First-principles data

formula	space group	functional	calculated bandgap energy [eV]
monoclinic BaYCuSe₃	No. 11	HSEsol	1.43
Li3Ta2S4Cl	R-3m	DFT-HSE06	1.46
orthorhombic K₂AuP	No. 63	DFT-HSE06	1.48
Heusler Co2NbAl	Fm-3m	DFT-r2SCAN	0.00